AlS, Cd substituting for Al in a sheet, 1 in 18 by PBEsol (remark: doubtful) → total magnetic moment per cell 1 Bohr magnetons